Calculated properties

tetragonal Bi<sub>4</sub>Au<sub>5</sub>Pd [No. 79] by r²SCAN → number of 4d electrons per palladium atom in filled states 9.4, band center ε_4d − E<sub>F</sub> of occupied Pd states -2.88 eV, number of 5d electrons per gold atom in filled states 9.7, band center ε_5d − E<sub>F</sub> of occupied Au states -4.57 eV, number of 6s electrons per bismuth atom in filled states 1.9, band center ε_6s − E<sub>F</sub> of occupied Bi states -11.03 eV
Zr2AgZn [P4/mmm] by r²SCAN → partial DOS of Zr 4d states at E<sub>F</sub> per eV and Zr atom 1.29, partial DOS of Ag 4d states at E<sub>F</sub> per eV and Ag atom 0.083, partial DOS of Zn 3d states at E<sub>F</sub> per eV and Zn atom 0.021
hexagonal Cr<sub>3</sub>Sr<sub>5</sub>O<sub>12</sub>Cl [No. 173] by r²SCAN+U → E<sub>f</sub> -2.71 eV atom⁻¹
tetragonal Pd<sub>4</sub>Nb [No. 87] by r²SCAN → elastic constant C<sub>16</sub> -26.5 GPa
cubic AlSrF<sub>6</sub> [No. 225] by r²SCAN → reflectance at 450 nm 5 %, reflectance at 550 nm 1 %, reflectance at 633 nm 0.0 %, reflectance at 650 nm 0.0 %
orthorhombic TlNaGeO<sub>4</sub> [No. 62] by r²SCAN → d<sub>NN</sub>(Ge–O) 1.73 angstrom, d<sub>NN</sub>(Tl–O) 2.17 angstrom, d<sub>NN</sub>(Na–O) 2.33 angstrom
SrCa2FeH8 [P-3m1] by r²SCAN → energy offset between the first and second valence bands 0.00 eV
triclinic HfAg<sub>2</sub>KF<sub>8</sub> [No. 2] by r²SCAN → E<sub>f</sub> -2.70 eV atom⁻¹